Within rev-vdW-DF2, tetragonal Bi2O2(C2O4) [I-42m, No. 121] is found to have a ρ of 6.37 g/cm3 and a decomposition energy ΔE_d (compound minus competing phases) of 161 meV atom⁻¹.
Within PBE0, Lu2Zn5Hf5F36 [P-1] is found to have a ρ of 4.25 g/cm3 and a decomposition energy ΔE_d (compound minus competing phases) of 42 meV atom⁻¹.